Compound	Symmetry	Case	Theory	Remark	Isotropic ⁹¹Zr hyperfine coupling a [MHz]
monoclinic zirconium oxide	P2₁/c	Mn incorporated on the Zr sublattice (MnZr), charge +1, spin 2, about C1 symmetry, nucleus: Zr with 7 O at 2.04 to 2.28 Å, 3.14 Å from the atom with the most spin	PBEsol on HSE06 geometries	hardly checked against measurements for such a metal; the isotropic part is numerically unsure by about 3 MHz; the isotropic part lacks core polarization	-3.98